Simulation summary

r²SCAN predicts that the (111) double perovskite Ba2CaIrO6 surface (terminated by a half layer of Ca over Ba) has a tensile surface stress averaged over directions of 0.8 N/m.
r2SCAN+rVV10 with HSE06 band edges gives fluorine on the selenium site in Cu1 Ga1 Se1 Te1 [Cc, monoclinic] (defect formation energy minimized over growth conditions) a formation energy with Fermi level in mid gap of 1.92 eV.
r2SCAN+rVV10 gives Br4 Hg1 Tc1 [P-1, triclinic] a calculated least direct gap with spin-orbit coupling of 1.28 eV.
HSE06 gives the (21-31) surface of Sr6Rh5O15 [R32] (ending in O (out of RhO2) over Sr (out of SrO), half a plane of O, Rh, SrO, RhO, 2 O and RhO2, from the bulk band edges) an electron affinity of 3.3 eV.
r2SCAN with HSE06 band edges gives Cl on O's site in Ca2SnO4 [Imma] (site 8h at 0 0.04 0.25, in the growth that favours it most) a formation energy with Fermi level at valence band top (charge +1) of -1.71 eV and a formation energy with Fermi level at valence band top (charge -1) of 5.25 eV.
r²SCAN predicts that the (010) Rh1 Si1 Te1 surface [P21/c, monoclinic] (terminated by Si over Te, from the bulk band edges) has an electron affinity of 4.7 eV.
HSE06 gives interstitial Mg in Mg6Se5S [C2/m] (remark: further charges may be stable) a transition level above valence band (+2/+1) of 2.53 eV and a transition level below conduction band (+2/+1) of 0.25 eV.
r²SCAN predicts that the random-alloy phase of Cu2Zn0.5Mn0.5SiSe4 [Pmn21, orthorhombic] has a mean sizes of spin moments in atomic spheres (Mn) of 4.26 μB.